Simulation summary

Task: estimate the DFT-HSE06 result for Rb2MnCl6 (Fm-3m) (↑↑↓↓ spin order) (remark: doubtful: the k-mesh, or the interpolation on it, may be too coarse).
Answer: energy relative to the parallel start -14.34 meV per Mn atom

Task: estimate the DFT (LDA) result for Sc2MnZn (Cmmm) (spins 120° spiral) (remark: doubtful: it includes the strain energy of another functional's geometry).
Answer: energy relative to the parallel start 1.080 meV per Mn atom